a free-standing (001) film of 6 cation layers cut from monoclinic (P21/c) ZrO2, with 1 HF taken up on each face per 27 Å² cell by r2SCAN+rVV10 (remark: not checked against measurements) => surface energy γ (mean of both faces, relative to the crystal and free HF at 0 K) 0.3 J/m^2, formation energy relative to monoclinic P21/c bulk and gas-phase HF at 0 K 74.1 meV per cation, reaction energy per HF taken up by the bare film (negative if exothermic) -2.614 eV
zinc indium gallium oxide (ZnInGaO4) in R3m, Ge_In by r2SCAN with HSE06 band edges + a hydrogenic model with r2SCAN's band mass (remark: the host's gap may be too narrow; this method missed its lab check) => trap level Et − Ev (1+/0) 3.00 eV, trap depth Ec − Et (1+/0) 0.03 eV